First-principles data

When Ti3Nb2Mn5 in No. 12 is calculated with r2SCAN (remark: the magnetic order is undecided), the magnetic moment is 0.37 μ_B/atom. When Al2IrO5 in No. 15 is calculated with r2SCAN, the magnetic moment is 0.00 μ_B/atom. We ran r2SCAN on In7Si2 in No. 63 and found that its magnetic moment is 0.00 μ_B/atom. We ran r2SCAN+rVV10 on ScAs3Se6 in C2/m and found that its magnetic moment is 0.00 μ_B/atom. We ran r2SCAN on polydymite (trinickel tetrasulfide) and found that its magnetic moment is 0.04 μ_B/atom. We ran r2SCAN+rVV10 on Cd3SeS2 in No. 43 and found that its magnetic moment is 0.00 μ_B/atom. We ran r2SCAN on Mo4Si in No. 58 and found that its magnetic moment is 0.00 μ_B/atom. We ran r2SCAN on MgReN3 in No. 67 and found that its magnetic moment is 0.00 μ_B/atom. When LaTiTaN4 in No. 61 is calculated with r2SCAN, the magnetic moment is 0.00 μ_B/atom. When BeSiAsP in No. 9 is calculated with r2SCAN, the magnetic moment is 0.00 μ_B/atom. When VSbO4Se in No. 1 is calculated with r2SCAN+U+rVV10, the magnetic moment is 0.00 μ_B/atom. When In2B in P21/m is calculated with r2SCAN, the magnetic moment is 0.00 μ_B/atom. When YPdPt6Al4 in No. 187 is calculated with r2SCAN, the magnetic moment is 0.00 μ_B/atom. We ran r2SCAN+U on CsVF3 in No. 160 and found that its magnetic moment is 0.00 μ_B/atom. We ran HSE06+D3 on CuFeGaRhO5 in P3m1 (remark: the magnetic order is undecided) and found that its magnetic moment is 0.00 μ_B/atom. When Y2ZrGeTe6 in No. 3 is calculated with r2SCAN+rVV10, the magnetic moment is 0.00 μ_B/atom. We ran r2SCAN+rVV10 on Zn2PdIrS5 in No. 5 (remark: the magnetic order is undecided) and found that its magnetic moment is 0.03 μ_B/atom. We ran r2SCAN on Y2BC2H in No. 62 and found that its magnetic moment is 0.00 μ_B/atom. We ran r2SCAN on MgOs2O6 in P42/mnm and found that its magnetic moment is 0.00 μ_B/atom. We ran r2SCAN on Pt2WO5 in No. 8 (remark: the magnetic order is undecided) and found that its magnetic moment is 0.01 μ_B/atom. When NiGa2Sb3 in P21/m is calculated with r2SCAN+rVV10, the magnetic moment is 0.00 μ_B/atom. When ordered NiHf0.5Zr0.5S3 in No. 43 is calculated with r2SCAN+rVV10, the magnetic moment is 0.00 μ_B/atom. When Sr3YScAs4 in No. 218 is calculated with r2SCAN, the magnetic moment is 0.00 μ_B/atom. When niobium oxyphosphate in No. 15 is calculated with r2SCAN, the magnetic moment is 0.00 μ_B/atom.